Relaxed structures from a DFT study of the reaction Ge-O + HBr → Ge-Br + H-O of one molecule with one Ge-O bond in amorphous GeO2

They can include metastable forms, forms that only their symmetry keeps from distorting, and reference structures, such as a clean host or a free molecule. Many lattices were held, and may come from another functional. Learned potentials proposed many of the starting structures, and made any amorphous part.

A cell of the film with the gas or its products, at a minimum along the reaction's path (1 Br, 36 Ge, 1 H and 72 O atoms), relaxed in r2SCAN+rVV10:
110
Lattice="11.9924 -0.0531 -0.4534 -0.0619 13.0124 -0.0189 -0.4539 0.0146 11.75" pbc="T T T"
Ge 7.891 6.106 -0.295
Ge 10.516 12.67 -0.318
Ge 1.146 11.509 0.14
O 6.203 6.401 0.183
O 6.008 2.626 0.329
Ge 11.733 3.255 0.316
O 11.744 0.791 0.447
O 11.657 5.025 0.544
O 4.779 -0.005 0.595
O 9.26 12.536 0.886
O 8.794 5.35 0.976
O 4.551 10.199 0.987
Ge 8.421 11.012 1.151
Ge 10.408 5.683 1.601
Ge 5.215 11.684 1.613
O 4.04 4.415 1.749
Ge 5.442 3.318 1.825
O 10.426 7.428 1.797
O 6.916 11.422 1.937
O 1.235 11.833 1.863
O 2.462 1.282 2.026
Ge 0.871 0.519 2.238
O 9.505 10.057 2.154
O 6.754 4.303 2.44
O -0.028 2.723 2.453
O 7.554 8.227 2.794
Ge 9.321 8.416 2.754
O 5.054 2.024 2.978
Ge 3.779 0.838 3.145
O 4.432 12.227 3.084
O 10.588 4.872 3.163
Ge 3.586 4.894 3.381
Ge 11.186 3.237 3.483
O 2.972 6.52 3.62
O 0.295 0.474 3.896
O 2.469 3.654 3.922
O 9.802 2.254 3.953
O 5.13 8.157 4.083
Ge 6.633 4.689 4.161
Ge 6.839 7.861 4.384
O 9.589 7.965 4.42
O 4.921 4.725 4.518
O 3.02 0.801 4.745
O 7.332 6.191 4.708
O 7.354 3.309 4.919
Ge 3.729 7.484 4.904
O 1.671 11.225 4.851
Ge 1.449 12.935 5.025
O 0.224 3.105 5.345
O -0.12 9.389 5.348
Ge 8.972 2.845 5.378
Ge 1.856 3.699 5.559
O 2.524 8.551 5.588
Ge 10.777 8.24 5.677
O 7.206 8.882 5.781
O 1.914 5.386 6.004
Ge 1.476 9.911 6
O 9.945 4.147 6.065
O 11.569 6.75 6.123
O 4.366 6.633 6.332
O 1.04 0.343 6.673
O 8.547 1.734 6.671
O 2.632 2.812 6.852
O 3.171 10.892 6.938
O 9.768 8.582 7.077
H 2.949 11.835 7.097
O 5.814 1.516 7.316
Ge 0.985 6.105 7.304
Ge 8.034 8.453 7.274
O 7.066 4.176 7.427
Ge 2.032 1.39 7.68
Ge 7.259 2.435 7.667
Ge 10.594 4.29 7.701
O 7.271 6.96 7.83
Ge 3.867 7.2 7.903
O 4.596 8.807 7.937
O 3.375 0.326 8.124
O 5.522 11.648 8.08
O 2.123 7.089 8.203
Br 0.658 10.012 8.203
O 0.288 4.802 8.262
Ge 4.244 10.45 8.311
Ge 5.121 0.313 8.375
Ge 7.801 5.415 8.437
O 9.562 5.463 8.501
O 10.513 2.774 8.572
O 7.769 9.54 8.637
O 1.054 1.805 9.044
O 7.756 2.316 9.346
O 4.625 6.375 9.265
Ge 9.432 2.149 9.791
O 9.707 0.424 9.939
O 3.607 10.747 9.912
O 5.621 0.702 9.997
O 7.278 5.074 10.069
Ge 7.439 9.07 10.289
O 5.71 8.844 10.482
Ge 1.514 1.615 10.728
Ge 4.835 7.324 10.74
O 3.196 2.11 10.754
O 8.231 7.624 10.924
O 10.976 11.241 11.036
O 1.381 12.894 10.998
O 3.282 8.005 11.18
O 7.853 10.468 11.243
Ge 4.666 1.348 11.292
O 9.709 2.924 11.345
Ge 3.184 9.759 11.311
O 1.469 10.022 11.525
O 0.685 2.933 11.552

A cell of the film after the reaction (1 Br, 36 Ge, 1 H and 72 O atoms), relaxed in r2SCAN+rVV10:
110
Lattice="11.9924 -0.0531 -0.4534 -0.0619 13.0124 -0.0189 -0.4539 0.0146 11.75" pbc="T T T"
O 10.15 2.894 -0.37
Ge 7.882 6.134 -0.302
Ge 10.514 12.678 -0.295
Ge 1.138 11.512 0.125
O 6.192 6.431 0.163
O 6.029 2.59 0.338
Ge 11.725 3.252 0.339
O 11.747 0.779 0.49
O 11.633 5.024 0.548
O 4.765 0.006 0.634
O 4.524 10.205 0.939
O 9.255 12.538 0.907
O 8.763 5.375 0.981
Ge 8.424 11.007 1.147
Ge 10.383 5.679 1.604
Ge 5.209 11.663 1.604
Ge 5.456 3.269 1.836
O 4.041 4.347 1.754
O 10.419 7.424 1.798
O 6.906 11.382 1.924
O 1.252 11.799 1.854
O 2.477 1.253 2.059
O 9.496 10.046 2.156
Ge 0.892 0.478 2.255
O -0.033 2.739 2.476
O 6.749 4.279 2.454
O 7.543 8.213 2.796
Ge 9.31 8.405 2.753
O 5.075 1.981 3.003
O 4.445 12.178 3.099
Ge 3.796 0.798 3.165
O 10.545 4.869 3.168
Ge 3.585 4.832 3.381
Ge 11.166 3.244 3.497
O 2.991 6.469 3.583
O 0.328 0.47 3.915
O 2.471 3.598 3.937
O 9.792 2.245 3.973
O 5.114 8.169 4.083
Ge 6.623 4.671 4.173
Ge 6.821 7.85 4.383
O 9.582 7.945 4.417
O 4.912 4.703 4.534
O 7.309 6.181 4.714
O 3.068 0.729 4.781
O 1.668 11.205 4.773
O 7.342 3.293 4.936
Ge 3.714 7.446 4.87
Ge 1.466 12.91 5.055
Ge 8.961 2.835 5.397
O 0.201 3.126 5.362
O -0.167 9.438 5.37
O 2.449 8.495 5.469
Ge 1.85 3.668 5.571
Ge 10.766 8.236 5.67
O 7.203 8.882 5.771
Ge 1.476 9.894 5.926
O 1.932 5.363 5.997
H 3.834 11.194 6.037
O 9.926 4.146 6.077
O 11.588 6.762 6.103
O 4.369 6.662 6.324
O 1.017 0.334 6.68
O 8.534 1.729 6.696
O 3.236 10.875 6.739
O 2.62 2.77 6.852
O 9.775 8.599 7.075
O 5.788 1.558 7.347
Ge 0.992 6.093 7.283
Ge 8.038 8.469 7.267
O 7.086 4.187 7.438
Ge 2.023 1.352 7.703
Ge 7.254 2.445 7.692
Ge 10.587 4.3 7.707
O 7.275 6.978 7.827
Ge 3.863 7.218 7.896
O 4.549 8.839 7.987
O 5.481 11.684 7.977
O 0.285 4.798 8.244
O 2.123 7.077 8.187
Br 0.855 10.039 8.174
Ge 4.184 10.511 8.243
O 3.357 0.369 8.272
Ge 5.098 0.337 8.387
Ge 7.812 5.437 8.439
O 9.573 5.5 8.489
O 10.489 2.798 8.599
O 7.765 9.565 8.62
O 1.035 1.819 9.05
O 4.653 6.396 9.242
O 7.74 2.308 9.373
Ge 9.419 2.155 9.817
O 3.607 10.821 9.863
O 9.714 0.433 9.96
O 5.627 0.642 10.023
O 7.297 5.086 10.07
Ge 7.444 9.097 10.275
O 5.718 8.884 10.494
Ge 1.511 1.629 10.728
Ge 4.84 7.36 10.71
O 3.194 2.121 10.799
O 8.229 7.644 10.904
O 10.964 11.245 11.048
O 1.368 12.91 11.006
O 3.272 8.042 11.097
Ge 3.179 9.794 11.241
O 7.883 10.488 11.228
Ge 4.663 1.329 11.294
O 1.461 10.04 11.449
O 0.673 2.93 11.57

A cell of the film after the gas was taken out (36 Ge and 72 O atoms), relaxed in r2SCAN+rVV10:
108
Lattice="11.9924 -0.0531 -0.4534 -0.0619 13.0124 -0.0189 -0.4539 0.0146 11.75" pbc="T T T"
O 10.233 2.927 -0.356
Ge 7.899 6.189 -0.255
Ge 10.571 12.738 -0.323
Ge 1.143 11.477 0.146
O 6.199 6.492 0.18
O 6.104 2.426 0.371
Ge 11.793 3.279 0.389
O 4.716 12.862 0.54
O 11.758 0.79 0.584
O 11.684 5.052 0.604
O 9.171 12.62 0.712
O 8.81 5.496 1.041
O 4.557 10.084 1.009
Ge 8.424 11.048 0.966
Ge 5.246 11.576 1.602
Ge 10.442 5.718 1.664
O 4.147 4.255 1.767
O 9.625 10.093 1.808
Ge 5.534 3.139 1.852
O 6.958 11.32 1.877
O 1.257 11.751 1.879
O 10.634 7.431 1.98
O 2.534 1.185 2.102
Ge 0.938 0.432 2.296
O 6.866 4.131 2.426
O 0.055 2.784 2.527
Ge 9.599 8.623 2.751
O 7.883 8.248 2.896
O 5.129 1.89 3.049
O 4.498 12.105 3.095
Ge 3.841 0.712 3.217
O 10.514 4.844 3.198
Ge 3.709 4.776 3.387
Ge 11.233 3.265 3.539
O 3.092 6.41 3.565
O 0.377 0.473 3.954
O 2.62 3.54 3.991
O 5.309 8.063 3.957
O 9.913 2.222 4.067
Ge 6.771 4.61 4.122
Ge 6.995 7.782 4.345
O 10.279 8.993 4.316
O 5.071 4.739 4.505
O 7.531 6.115 4.604
O 3.105 0.617 4.825
Ge 3.875 7.436 4.776
O 1.515 11.129 4.788
O 7.432 3.256 4.97
Ge 1.478 12.844 5.1
O 2.635 8.599 5.197
O 0.273 3.247 5.41
Ge 9.053 2.838 5.46
Ge 1.966 3.631 5.608
Ge 11.029 8.337 5.741
O 7.423 8.77 5.736
O -0.127 6.86 5.973
Ge 1.819 9.916 6.012
O 9.934 4.226 6.112
O 2.161 5.288 6.121
O 4.483 6.701 6.265
O 1.016 0.314 6.712
O 0.274 9.5 6.737
O 8.65 1.742 6.771
O 2.687 2.679 6.871
O 9.867 8.046 7.017
Ge 1.041 6.198 7.101
O 5.893 1.44 7.334
Ge 8.146 8.28 7.258
O 2.649 10.795 7.27
O 7.033 4.111 7.5
Ge 2.034 1.304 7.745
Ge 7.307 2.379 7.741
Ge 10.589 4.425 7.735
O 7.216 6.9 7.841
Ge 3.897 7.265 7.811
O 4.578 8.882 7.836
O 2.12 7.326 7.929
O 5.345 11.604 7.901
O 0.211 5.144 8.231
Ge 4.042 10.476 8.28
Ge 5.107 0.264 8.362
O 3.369 0.372 8.372
Ge 7.735 5.366 8.505
O 10.631 2.915 8.613
O 9.488 5.473 8.605
O 7.991 9.452 8.555
O 1.078 1.831 9.095
O 4.559 6.379 9.187
O 7.857 2.32 9.409
Ge 9.556 2.221 9.804
O 9.953 0.519 9.905
O 5.684 0.6 9.983
O 3.651 10.744 9.964
O 7.215 5.107 10.15
Ge 7.474 9.07 10.186
O 5.748 8.799 10.298
Ge 4.844 7.324 10.659
Ge 1.555 1.611 10.771
O 3.245 2.069 10.87
O 8.267 7.68 10.942
O 1.354 12.894 11.044
O 3.289 7.99 11.109
O 7.754 10.548 11.059
O 10.964 11.258 11.07
Ge 4.708 1.215 11.284
Ge 3.175 9.732 11.316
O 1.456 9.993 11.497
O 0.735 2.919 11.626

A cell of the film with the gas or its products, at a minimum along the reaction's path (1 Br, 36 Ge, 1 H and 72 O atoms), relaxed in r2SCAN+rVV10:
110
Lattice="11.4426 -0.0676 -0.373 -0.0677 12.4195 0.459 -0.3731 0.459 12.6983" pbc="T T T"
O 10.687 0.448 -0.323
O 5.937 0.011 -0.002
O 3.621 7.559 0.225
Ge 0.8 6.206 0.329
O 9.973 7.972 0.671
O 2.941 10.276 0.806
Ge 9.737 11.48 0.791
Ge 10.993 1.662 0.93
O 1.026 2.589 0.924
O 9.582 2.717 1.043
Ge 7.394 5.887 1.319
O 6.062 7.027 1.264
Ge 6.9 0.116 1.455
O 7.111 4.208 1.605
O 10.913 10.635 1.797
O 8.562 12.242 1.837
Ge 8.178 2.906 2.096
O 0.619 6.097 2.087
O 1.5 8.704 2.143
O 6.919 1.683 2.22
Ge 9.318 8.01 2.302
O 8.442 9.51 2.414
O 11.332 0.83 2.472
Ge 2.658 9.971 2.521
O 8.458 6.506 2.574
O 6.2 11.269 2.946
Ge 0.755 7.488 3.139
O 4.061 9.258 3.246
O 10.658 7.948 3.421
O 1.953 11.286 3.436
Ge 0.212 11.612 3.498
Ge 7.377 10.17 3.644
O 8.911 3.236 3.652
O 6.6 8.758 4.274
O 1.825 7.441 4.513
Ge 4.899 8.526 4.577
O 6.836 4.903 4.662
O 11.114 10.882 4.654
O 4.752 6.784 4.771
O 8.212 11.078 4.872
Ge 8.144 3.817 5.103
O 11.131 2.648 5.554
Ge 5.972 5.972 5.738
Ge 9.729 11.07 5.721
O 0.831 5.235 5.805
O 7.402 2.411 5.859
O 9.8 0.186 6.092
O 9.333 4.707 6.064
Ge 1.301 6.894 6.096
O 4.592 9.338 6.102
O 1.229 0.467 6.279
Ge 11.027 4.246 6.264
Ge 11.184 1.166 6.48
O 7.098 7.11 6.457
O -0.182 7.623 6.645
O 2.697 7.343 7.047
O 9.701 9.827 6.95
O 2.075 10.125 7.032
O 5.204 5.091 7.053
Ge 3.36 8.95 7.272
Ge 6.581 2.092 7.359
O 4.818 2.238 7.376
Ge 10.464 8.388 7.562
O 6.968 0.419 7.69
Ge 1.903 11.696 7.779
Ge 7.518 7.357 8.14
O 11.111 1.571 8.198
O 9.258 7.313 8.223
O 0.053 4.378 8.332
O 3.392 12.308 8.438
O 7.047 3.359 8.51
Ge 3.737 1.531 8.566
O 2.331 2.565 8.627
Ge 5.929 4.726 8.618
O 6.821 8.889 8.616
O 3.967 9.029 8.901
O 0.687 11.503 9.032
Ge 0.694 2.953 9.152
O 6.854 6.107 9.194
O 0.142 8.718 9.273
O 8.596 11.133 9.558
O 4.57 4.375 9.667
Br 2.333 6.176 9.749
Ge 5.503 9.283 9.698
Ge 7.101 12.031 9.683
H 1.208 7.064 9.886
Ge 0.632 10.17 10.148
O 5.758 10.971 10.104
O 4.39 1.277 10.173
O 7.231 0.876 10.452
O 8.828 8.541 10.73
O 0.487 3.204 10.86
O 2.188 9.967 10.915
Ge 9.225 10.243 10.926
O 10.938 10.559 11.03
Ge 5.766 1.435 11.242
O 5.542 8.371 11.185
Ge 4.55 4.175 11.425
O 5.918 3.11 11.758
O 10.373 6.193 11.809
O 3.123 3.3 11.967
Ge 9.107 7.385 12.027
Ge 1.443 3.756 12.226
O 4.806 5.691 12.207
O 0.69 8.268 12.349
O 7.671 6.474 12.373
Ge 4.794 7.422 12.442
O 8.499 10.946 12.356
O 1.597 5.453 12.615
Ge 2.123 9.3 12.551

A cell of the film with the gas or its products, at a minimum along the reaction's path (1 Br, 36 Ge, 1 H and 72 O atoms), relaxed in r2SCAN+rVV10:
110
Lattice="11.4426 -0.0676 -0.373 -0.0677 12.4195 0.459 -0.3731 0.459 12.6983" pbc="T T T"
O 5.926 0.11 -0.021
O 3.613 7.584 0.2
O 1.933 4.702 0.385
O 9.982 8.048 0.669
Ge 9.725 11.417 0.794
Ge 11.042 1.565 0.903
O 1.195 2.2 0.854
O 3.122 10.36 0.864
O 9.692 2.709 1.019
O 6.132 7.002 1.201
Ge 7.472 5.875 1.292
Ge 6.908 0.142 1.423
O 7.216 4.193 1.551
O 0.653 6.28 1.781
O 10.91 10.59 1.812
O 8.553 12.197 1.825
Ge 8.281 2.895 2.069
O 6.995 1.7 2.2
O 1.63 8.797 2.161
Ge 9.365 8.02 2.326
O 8.441 9.488 2.45
O 11.268 0.775 2.482
O 8.496 6.517 2.566
Ge 2.76 10.062 2.573
O 6.195 11.288 2.899
Ge 0.845 7.493 3.006
O 10.757 7.922 3.362
O 4.131 9.382 3.377
O 1.964 11.348 3.453
Ge 0.208 11.575 3.513
O 8.974 3.224 3.644
Ge 7.391 10.239 3.646
O 1.852 7.363 4.446
O 6.643 8.892 4.43
O 6.874 4.881 4.597
O 4.841 6.816 4.71
Ge 4.948 8.569 4.669
O 11.127 10.85 4.679
O 8.257 11.229 4.788
Ge 8.147 3.768 5.078
O 11.184 2.63 5.568
O 0.688 5.282 5.745
Ge 6.038 5.969 5.674
Ge 9.723 11.095 5.715
O 7.357 2.37 5.796
Ge 1.232 6.915 6.03
O 9.828 0.182 6.136
O 9.291 4.612 6.127
O 1.249 0.439 6.268
Ge 11.01 4.221 6.275
O 4.577 9.214 6.251
O 7.197 7.069 6.405
Ge 11.223 1.153 6.506
O -0.174 7.787 6.574
O 9.575 9.812 6.897
O 5.244 5.107 6.982
O 2.579 7.239 7.115
O 2.074 10.059 7.11
Ge 6.536 2.08 7.303
O 4.777 2.261 7.308
Ge 3.299 8.819 7.371
Ge 10.466 8.457 7.546
O 6.884 0.403 7.655
Ge 1.931 11.673 7.772
Ge 7.568 7.33 8.095
O 11.107 1.601 8.213
O 9.312 7.316 8.221
O 0.106 4.399 8.323
O 3.434 12.296 8.384
Ge 3.737 1.524 8.517
O 7.005 3.328 8.472
O 2.327 2.544 8.631
Ge 5.93 4.733 8.56
O 6.828 8.839 8.585
O 3.951 8.841 8.988
O 0.728 11.572 9.046
O 6.923 6.066 9.143
Ge 0.707 2.969 9.169
O 0.073 8.845 9.286
O 8.562 11.152 9.503
O 4.529 4.494 9.581
Ge 7.045 12.017 9.642
Ge 5.516 9.216 9.681
O 5.73 10.917 10.05
O 4.436 1.26 10.099
Ge 0.654 10.243 10.173
O 7.227 0.837 10.431
Br 1.776 6.393 10.38
H 10.681 6.31 10.607
O 8.871 8.589 10.692
O 0.475 3.253 10.873
O 2.224 10.136 10.947
Ge 9.231 10.313 10.876
O 10.929 10.671 11.018
Ge 5.781 1.481 11.193
O 5.612 8.342 11.197
Ge 4.529 4.209 11.319
O 5.942 3.18 11.61
O 10.53 6.38 11.576
O 3.168 3.234 11.849
Ge 9.146 7.506 12.03
O 4.749 5.679 12.207
O 10.275 0.836 12.349
Ge 1.505 3.629 12.256
O 8.476 10.913 12.337
O 7.864 6.405 12.377
Ge 4.792 7.409 12.423
O 0.709 8.49 12.413
Ge 2.196 9.446 12.578
Ge 0.856 6.734 12.735

A cell of the film after the reaction (1 Br, 36 Ge, 1 H and 72 O atoms), relaxed in r2SCAN+rVV10:
110
Lattice="11.4426 -0.0676 -0.373 -0.0677 12.4195 0.459 -0.3731 0.459 12.6983" pbc="T T T"
O 10.627 0.457 -0.296
O 5.923 0.097 0.031
O 3.696 7.727 0.359
O 9.988 8.035 0.613
Ge 9.764 11.445 0.803
O 3 10.441 0.894
Ge 11.049 1.574 1.014
O 1.241 2.139 0.983
O 9.711 2.729 1.113
Ge 7.469 5.86 1.237
O 6.238 7.113 1.19
Ge 6.942 0.104 1.458
O 7.21 4.179 1.537
O 1.07 6.093 1.67
O 11.006 10.612 1.738
O 8.587 12.133 1.897
Ge 8.271 2.905 2.127
O 1.648 8.752 2.111
O 7.029 1.661 2.248
Ge 9.443 7.925 2.29
O 8.55 6.436 2.498
O 11.239 0.741 2.577
O 8.64 9.447 2.557
Ge 2.71 10.072 2.594
Ge 1.001 7.335 2.902
O 6.246 11.198 2.881
O 10.878 7.659 3.233
O 4.075 9.365 3.375
Ge 0.177 11.532 3.541
Ge 7.403 10.097 3.624
O 1.926 11.289 3.569
O 8.961 3.254 3.697
O 6.593 8.67 4.175
O 1.917 7.258 4.408
Ge 4.916 8.494 4.607
O 10.977 10.694 4.597
O 6.905 4.939 4.651
O 4.771 6.748 4.756
O 8.089 10.945 4.981
Ge 8.166 3.821 5.138
Ge 6.028 5.998 5.725
Ge 9.663 11.061 5.707
O 9.762 0.293 5.811
O 7.351 2.446 5.864
O -0.177 2.761 5.928
O 0.724 5.311 5.928
Ge 1.231 6.97 6.01
O 1.187 0.341 6.164
O 9.323 4.626 6.204
O 4.657 9.184 6.198
Ge 11.189 1.136 6.341
Ge 11.034 4.217 6.39
O 7.172 7.141 6.416
O -0.177 7.898 6.489
O 2.135 10.104 6.973
O 5.263 5.149 7.058
O 2.568 7.31 7.105
O 9.777 10.01 7.101
Ge 3.343 8.871 7.307
Ge 6.54 2.171 7.374
O 4.787 2.357 7.411
Ge 10.544 8.505 7.55
O 6.84 0.476 7.675
Ge 1.954 11.676 7.714
O 11.016 1.449 8.07
Ge 7.575 7.424 8.096
O 9.32 7.416 8.185
O 3.48 12.316 8.274
O 2.256 2.441 8.448
Ge 3.725 1.506 8.515
O 0.051 4.253 8.473
O 7.026 3.408 8.552
Ge 5.948 4.811 8.644
O 6.804 8.929 8.559
O 3.939 8.96 8.943
Ge 0.661 2.722 9.125
O 0.851 11.542 9.063
O 6.954 6.163 9.17
O 0.235 8.78 9.25
O 8.561 11.335 9.508
O 4.541 4.592 9.674
Ge 5.499 9.284 9.674
Ge 7.001 12.105 9.669
O 5.721 10.975 10.092
O 4.265 1.315 10.181
Ge 0.726 10.199 10.171
O 7.103 0.946 10.439
Br 2.182 6.447 10.605
O 8.695 8.745 10.653
O 0.625 2.612 10.85
Ge 9.224 10.423 10.829
O 10.938 10.657 10.945
O 2.248 10.106 11.027
H 10.199 5.67 11.244
O 5.586 8.358 11.155
Ge 5.651 1.507 11.252
O 10.408 6.62 11.341
Ge 4.475 4.33 11.42
O 5.797 3.191 11.715
Ge 9.023 7.617 11.934
O 3.065 3.524 12.089
Ge 1.322 3.465 12.219
O 4.871 5.76 12.329
O 7.856 6.395 12.313
O 8.503 10.992 12.321
O 0.388 4.91 12.439
O 0.672 8.462 12.376
Ge 0.74 6.673 12.542
Ge 4.807 7.513 12.469
Ge 2.133 9.441 12.672

A cell of the film after the gas was taken out (36 Ge and 72 O atoms), relaxed in r2SCAN+rVV10:
108
Lattice="11.4426 -0.0676 -0.373 -0.0677 12.4195 0.459 -0.3731 0.459 12.6983" pbc="T T T"
O 5.94 0.071 -0.002
Ge 0.87 6.25 0.235
O 3.613 7.574 0.17
O 9.989 7.962 0.741
Ge 9.775 11.537 0.749
O 2.975 10.293 0.848
Ge 10.989 1.744 0.893
O 0.953 2.786 0.866
O 9.55 2.755 1.039
O 6.027 7.004 1.325
Ge 6.932 0.106 1.439
Ge 7.379 5.885 1.385
O 7.087 4.203 1.65
O 10.977 10.701 1.722
O 8.597 12.253 1.825
O 0.906 6.061 2.004
Ge 8.169 2.903 2.122
O 6.934 1.655 2.244
O 1.504 8.73 2.194
Ge 9.382 7.95 2.388
O 8.439 6.493 2.645
O 8.583 9.482 2.594
Ge 2.652 10.002 2.561
O -0.07 0.967 2.791
O 6.233 11.206 2.859
Ge 0.89 7.407 3.136
O 10.76 7.736 3.435
O 4.034 9.33 3.358
O 1.95 11.341 3.446
Ge 0.211 11.67 3.46
O 8.923 3.214 3.673
Ge 7.369 10.144 3.672
O 6.552 8.765 4.317
O 1.904 7.44 4.569
Ge 4.857 8.498 4.636
O 11.034 10.898 4.568
O 6.862 4.887 4.664
O 4.753 6.744 4.736
O 8.125 11.105 4.915
Ge 8.153 3.791 5.125
O 11.248 2.637 5.497
O 0.749 5.282 5.704
Ge 5.973 5.953 5.72
Ge 9.685 11.094 5.684
O 7.395 2.399 5.878
O 9.792 0.234 6.008
O 9.35 4.624 6.122
Ge 1.248 6.906 6.117
O 1.233 0.375 6.238
Ge 11.066 4.218 6.229
O 4.548 9.158 6.232
Ge 11.214 1.146 6.412
O 7.092 7.091 6.449
O -0.226 7.676 6.625
O 9.705 9.875 6.937
O 5.179 5.071 7.018
O 2.065 10.024 7.129
O 2.553 7.223 7.249
O 4.802 2.188 7.334
Ge 6.565 2.088 7.371
Ge 3.307 8.805 7.408
Ge 10.451 8.431 7.571
O 6.976 0.422 7.705
Ge 1.9 11.638 7.783
O 11.075 1.585 8.118
Ge 7.501 7.357 8.132
O 9.237 7.353 8.224
O 0.207 4.386 8.267
O 3.413 12.235 8.409
Ge 3.748 1.459 8.532
O 6.959 3.357 8.547
O 2.327 2.464 8.563
Ge 5.858 4.744 8.608
O 6.81 8.886 8.627
O 3.965 8.839 9.023
Ge 0.714 2.908 9.086
O 0.69 11.541 9.05
O 6.813 6.111 9.176
O 0.116 8.759 9.282
O 4.461 4.479 9.639
O 8.565 11.099 9.568
Ge 5.512 9.259 9.738
Ge 7.083 12.017 9.69
O 4.397 1.272 10.148
O 5.717 10.97 10.073
Ge 0.613 10.195 10.158
O 7.228 0.862 10.461
O 0.509 3.134 10.794
O 8.826 8.534 10.788
O 2.183 10.054 10.925
Ge 9.216 10.239 10.944
O 10.919 10.604 11.034
Ge 5.765 1.465 11.224
O 5.621 8.43 11.275
Ge 4.514 4.216 11.385
O 5.897 3.16 11.679
O 10.371 6.209 11.877
O 3.108 3.328 11.967
Ge 1.422 3.804 12.131
Ge 9.105 7.392 12.096
O 1.578 5.551 12.192
O 4.769 5.726 12.18
O 10.317 0.99 12.334
O 7.662 6.489 12.443
O 0.685 8.359 12.36
O 8.506 10.964 12.373
Ge 4.817 7.444 12.472
Ge 2.144 9.357 12.545
